DFT results

crystal; space group; case; theory; computed smallest direct gap [eV]
Sn2PtS6; C2/m; -; HSE06+D3; 2.490
Sn2BaCs2S4; C2/m, no. 12; (0 1 0) slab, film thickness 6.2 Å; DFT-HSE06; 2.403